We ran optB86b-vdW on ZrTi3N2 in Imma, #74 and found that its density of states N(E) averaged over approximately EF ± 0.4 eV is 0.551 states/eV per atom.